Calculated properties

At the r2SCAN+U+rVV10 level, NaMnI3 (P21/m, #11) shows a shortest Mn–I distance of 2.83 Å and a shortest Na–I distance of 3.07 Å.
At the r2SCAN+rVV10 level, C2H8CdCl2N4S2 (Pmn21, #31) shows a shortest N–H distance of 1.01 Å, a shortest C–N distance of 1.32 Å, a shortest C–S distance of 1.72 Å, a shortest H–Cl distance of 2.23 Å and a shortest Cd–S distance of 2.51 Å.
At the r2SCAN meta-GGA level, Sr2HfNbO6 (P4/mmm, #123) shows a shortest Nb–O distance of 2.02 Å, a shortest Hf–O distance of 2.04 Å and a shortest Sr–O distance of 2.87 Å.
According to r2SCAN+U+rVV10, NaW2O2Cl6 (Imm2, #44) has a shortest W–O distance of 1.88 Å, a shortest W–Cl distance of 2.35 Å and a shortest Na–Cl distance of 2.98 Å.
At the r2SCAN+rVV10 level, C30H28CuN8O6S2 (P-1, #2) shows a shortest C–S distance of 1.61 Å and a shortest Cu–N distance of 1.96 Å.
At the r2SCAN+U level, Ag4MgMo2Te8O24 (P1, #1) shows a shortest Mo–O distance of 1.71 Å, a shortest Te–O distance of 1.84 Å, a shortest Mg–O distance of 2.06 Å and a shortest Ag–O distance of 2.21 Å.
According to r2SCAN meta-GGA, La4AlSnO (Cmcm) has a shortest La–O distance of 2.46 Å, a shortest La–Al distance of 3.16 Å and a shortest La–Sn distance of 3.33 Å.
At the r2SCAN meta-GGA level, BaSr2CdO4 (Cmcm, #63) shows a shortest Cd–O distance of 2.16 Å, a shortest Sr–O distance of 2.43 Å and a shortest Ba–O distance of 2.75 Å.
According to r2SCAN meta-GGA, Nb2Rh3In (P4/mmm, #123) has a shortest Nb–Rh distance of 2.75 Å and a shortest Rh–In distance of 2.81 Å.
According to r2SCAN meta-GGA, Cr2Pd9Zn (P4/mmm, #123) has a shortest Cr–Pd distance of 2.74 Å, a minimum Pd–Pd interatomic distance of 2.74 Å and a shortest Pd–Zn distance of 2.74 Å.
At the r2SCAN meta-GGA level, SrLa2Ge6 (P6/mmm) shows a minimum Ge–Ge interatomic distance of 2.51 Å, a shortest La–Ge distance of 3.35 Å and a shortest Sr–Ge distance of 3.37 Å.
At the r2SCAN meta-GGA level, ordered Hf0.5Ti0.5In (P4/mmm, #123) shows a shortest Ti–In distance of 3.02 Å and a minimum Hf–Hf interatomic distance of 3.05 Å.
At the r2SCAN+rVV10 level, ordered Cs0.5Rb0.5Po2 (P4/mmm, #123) shows a minimum Po–Po interatomic distance of 3.32 Å, a shortest Rb–Po distance of 3.81 Å and a shortest Cs–Po distance of 3.96 Å.
According to r2SCAN meta-GGA, Ba3Pt2Au3 (Cmcm, #63) has a shortest Pt–Au distance of 2.72 Å, a shortest Ba–Au distance of 3.31 Å and a shortest Ba–Pt distance of 3.33 Å.
At the r2SCAN meta-GGA level, Ca2Pt2Zn3Ga (Cm, #8) shows a shortest Pt–Ga distance of 2.57 Å, a shortest Pt–Zn distance of 2.57 Å and a shortest Ca–Pt distance of 2.87 Å.
According to r2SCAN meta-GGA, ordered SrPd2Sn0.5Ge1.5 (P-4m2, #115) has a shortest Pd–Ge distance of 2.53 Å, a shortest Pd–Sn distance of 2.67 Å and a shortest Sr–Pd distance of 3.35 Å.
According to r2SCAN meta-GGA, La2MgAg4In3 (P-4m2) has a shortest Ag–In distance of 2.66 Å, a shortest Mg–Ag distance of 2.76 Å and a shortest La–In distance of 3.49 Å.
According to r2SCAN meta-GGA, Ca2AgP (P21/m) has a shortest Ag–P distance of 2.84 Å and a shortest Ca–P distance of 2.99 Å.
According to r2SCAN+rVV10, C8H6ClFO3 (P21, #4) has a shortest H–O distance of 0.98 Å, a shortest C–H distance of 1.08 Å, a shortest C–O distance of 1.22 Å, a shortest C–F distance of 1.34 Å, a minimum C–C interatomic distance of 1.38 Å and a shortest C–Cl distance of 1.73 Å.
According to r2SCAN+rVV10, RbSbS6 (P21/c, #14) has a minimum S–S interatomic distance of 2.05 Å, a shortest Sb–S distance of 2.40 Å and a shortest Rb–S distance of 3.43 Å.
According to r2SCAN meta-GGA, Rb2AmTa2O7 (I4/mmm, #139) has a shortest Ta–O distance of 1.85 Å, a shortest Am–O distance of 2.75 Å and a shortest Rb–O distance of 2.86 Å.
According to r2SCAN meta-GGA, CsCuF3 (I4/mcm, #140) has a shortest Cu–F distance of 1.85 Å and a shortest Cs–F distance of 3.04 Å.
At the r2SCAN meta-GGA level, Hf3Ti4TaN8 (R-3m) shows a shortest Ti–N distance of 2.16 Å, a shortest Ta–N distance of 2.20 Å and a shortest Hf–N distance of 2.21 Å.
According to r2SCAN meta-GGA, Y4Mg3Ni (P4/mmm) has a shortest Y–Ni distance of 2.98 Å and a shortest Y–Mg distance of 3.28 Å.
According to r2SCAN meta-GGA, Zr6Fe2Ga (Immm, #71) has a minimum Fe–Fe interatomic distance of 2.39 Å, a shortest Zr–Fe distance of 2.60 Å, a shortest Fe–Ga distance of 2.87 Å and a shortest Zr–Ga distance of 2.87 Å.
At the r2SCAN+rVV10 level, Fr2MnS2 (Ibam, #72) shows a shortest Mn–S distance of 2.43 Å and a shortest Fr–S distance of 3.52 Å.
At the r2SCAN meta-GGA level, Mn2Pt6Zn (P42/mnm, #136) shows a shortest Pt–Zn distance of 2.65 Å and a shortest Mn–Pt distance of 2.67 Å.
At the r2SCAN meta-GGA level, SrLaPd4Si4 (P4/mmm, #123) shows a minimum Si–Si interatomic distance of 2.43 Å, a shortest Pd–Si distance of 2.48 Å, a shortest La–Si distance of 3.28 Å and a shortest Sr–Pd distance of 3.29 Å.
According to r2SCAN meta-GGA, LaY9Sc2 (P4/mmm, #123) has a shortest Y–Sc distance of 3.51 Å, a minimum Y–Y interatomic distance of 3.52 Å and a shortest La–Y distance of 3.58 Å.
At the r2SCAN meta-GGA level, Ta2Ni3Si (P63/mmc, #194) shows a shortest Ni–Si distance of 2.37 Å and a shortest Ta–Ni distance of 2.75 Å.
According to r2SCAN+rVV10, YAgPuS4 (Imma, #74) has a shortest Ag–S distance of 2.57 Å, a shortest Pu–S distance of 2.68 Å and a shortest Y–S distance of 2.72 Å.
At the r2SCAN meta-GGA level, SrCuAu (P-6m2) shows a shortest Cu–Au distance of 2.57 Å and a shortest Sr–Au distance of 3.30 Å.